Computed values

Q: What does transition-state theory on r²SCAN+rVV10 give for the reaction O-H* + Ru(EtCp)(NC4H4) → O-Ru(EtCp)* + pyrrole (Ru(EtCp)(NC4H4) = (ethylcyclopentadienyl)(pyrrolyl)ruthenium) on amorphous Al2O3 with 7.2 OH/nm² (10 Pa gas pressure, 1.11 nm² cell) (remark: this method missed its lab check on sticking probabilities; a lower path may exist; one patch of a glass that a learned potential made; the slab has a lower form)?
A: The Arrhenius activation energy Ea with the adsorbed state as initial state, T = 250 °C is 1.82 eV, the log10 of the pre-exponential factor for the reaction from the adsorbed state in s⁻¹ at 250 °C is 13.8, the log10 of the surface reaction rate constant relative to the adsorbed state, k in s⁻¹, T = 250 °C is -3.7, the log10 of the rate constant of the reverse reaction in s⁻¹ at 250 °C is 9.8 and the log10 of the reactive sticking probability at 250 °C is -4.9.

Q: What does HSE06-D3(BJ)//r²SCAN+rVV10 give for the reaction N-H* + SiHCl3 → N-SiHCl2* + HCl on amorphous Si3N4 with 4.3×10¹⁴ cm⁻² NH2 and 4.3×10¹⁴ cm⁻² NH (slab cell with a surface area of 1.16 nm²) (remark: r2SCAN+rVV10 missed its lab check on barriers; its edge-sharing tetrahedra may be unusually reactive; one patch of a glass that a learned potential made; the slab has a lower form)?
A: The TS energy relative to separated reactants is -0.58 eV.

Task: estimate the r²SCAN+rVV10 result for HNEtMe adsorbed on fluorinated monoclinic HfO2(-111), with 18.3 F per nm² (adsorbed without dissociation, 0.76/nm²) (remark: the surface is metastable, as it has a lower form; a bond of the surface opens).
Answer: min. d(N–Hf), adsorbate N to surface Hf 2.29 Å, largest change in C-N bond length on adsorption 0.038 Å and largest change in C-H bond length on adsorption -0.015 Å

Q: What does r²SCAN+rVV10//rev-vdW-DF2 give for adsorbed CH3C on the Si-terminated (011) facet of PtSi (axes chosen so that b < a < c) (remark: the same calculation in rev-vdW-DF2 missed its lab check; the surface itself rearranges)?
A: The energy of formation from CH4(g) and H2(g) is 2.55 eV.